RPBE//r2SCAN+rVV10 predicts that the etch step (*Si)2(*SiF)Si• + CH3F(g) → (*Si)2(*SiF)SiF + CH3(g) (the dangling bond taking F from CH3F) on Si(100)(2×1)-F, one F atop each dimer atom (periodic surface cell, 1.18 nm² in area) (remark: r2SCAN+rVV10 missed its lab check on barriers; a higher saddle may lie on the way; a lower path may exist; a structure isn't fully relaxed; its electronic state is in doubt; semilocal DFT tends to lower or remove radicals' barriers) has an intrinsic barrier from the adsorbed state of 0.57 eV, a ΔE_TS (relative to the separated reactants) of 0.63 eV, an E_a,rev (from the adsorbed products) of 1.01 eV and an E_a,overall (largest rise from any state to a later one, incl. desorption) of 0.63 eV.